Formula & Case & Theory & Remark & Dissociation energy D_0 [eV] \\
\hline
gas-phase dissociation PCl2(NHtBu)⁺ → PCl(NHtBu)⁺ + Cl & - & ωB97M-V//ωB97X-D3(BJ) & not checked against measurements; the ion is at best metastable & 1.41 \\
loss of OH from gas-phase MgF(OH)⁺ to form MgF⁺ & - & ωB97M-V//ωB97X-D3(BJ) & not checked against measurements & 1.60 \\
gas-phase dissociation Rh(MeCp)2⁺ → Rh(MeCp)⁺ + MeCp & - & ωB97M-V//ωB97X-D3(BJ) & not checked against measurements & 5.39 \\
gas-phase dissociation Rh(CO)(CNMe)⁻ → Rh(CO) + CNMe⁻ (as loosely held pieces) & CNMe: methyl isocyanide & ωB97M-V//ωB97X-D3(BJ) & not checked against measurements; unsure, as CCSD(T) disagrees & 2.91 \\
Cl atom loss from gas-phase B(GeH$_{3}$)Cl$_{2}$⁻ to give B(GeH$_{3}$)Cl⁻ & - & ωB97M-V//ωB97X-D3(BJ) & not checked against measurements; a ground state's spin is unsure & 4.72 \\
gas-phase dissociation InCl2(OEt)⁺ → InCl(OEt) + Cl⁺ & - & ωB97M-V//ωB97X-D3(BJ) & not checked against measurements; the ion is at best metastable & 7.40 \\
gas-phase I-loss channel [SiBrI]⁺ → [SiBr]⁺ + I & - & ωB97M-V//ωB97X-D3(BJ) & not checked against measurements & 0.99 \\
the gas-phase dissociation (COF)2⁺ → CFCFO + O⁺ & parent molecule: oxalyl fluoride & ωB97M-V//ωB97X-D3(BJ) & not checked against measurements; a ground state's spin is unsure & 9.44 \\
NbOBr$_{2}$ + Br⁺ dissociation channel of isolated NbOBr$_{3}$⁺ & - & ωB97M-V//ωB97X-D3(BJ) & not checked against measurements & 4.65 \\
gas-phase dissociation SiMe3Br⁻ (in loosely held pieces) → SiMe2Br⁻ + CH3 & - & ωB97M-V//ωB97X-D3(BJ) & not checked against measurements; the ion is at best metastable & 1.59 \\
gas-phase H-loss channel [Ga(O)H]⁺ → [GaO]⁺ + H & - & ωB97M-V//ωB97X-D3(BJ) & not checked against measurements; unsure, as CCSD(T) disagrees & 3.01 \\
gas-phase Br-loss channel [YOBr]⁺ → [YO]⁺ + Br & - & ωB97M-V//ωB97X-D3(BJ) & not checked against measurements & 1.27 \\
gas-phase dissociation TeCl(NHMe)⁺ → Te(NHMe)⁺ + Cl & - & ωB97M-V//ωB97X-D3(BJ) & not checked against measurements; a ground state's spin is unsure; spin-contaminated & 2.41 \\
loss of PH$_{3}$ from gas-phase Pt(CO)$_{3}$(PH$_{3}$)⁺ to form Pt(CO)$_{3}$⁺ & - & ωB97M-V//ωB97X-D3(BJ) & not checked against measurements & 1.37 \\
gas-phase dissociation AsH2(OMe)⁺ → AsH(OMe) + H⁺ & - & ωB97M-V//ωB97X-D3(BJ) & not checked against measurements & 7.23 \\
the gas-phase dissociation ZrOI2⁺ → ZrI2⁺ + O & - & ωB97M-V//ωB97X-D3(BJ) & not checked against measurements & 5.42 \\